{"formula": "In4MnPd5", "sg": "P4/mmm", "case": "on the lattice of Mg4MnPd5", "xc": "HSE06", "total magnetic moment per atom [Bohr magnetons per atom]": 0.47}